Simulation summary

Zn impurity at the (111) Σ7 twist grain boundary in fcc Cu, 0.86 solute atoms per nm²
functional: RPBE
remark: the same calculation in r2SCAN missed its lab check
segregation energy from its most stable site in bulk Cu (negative if bound) (most stable site): -0.05 eV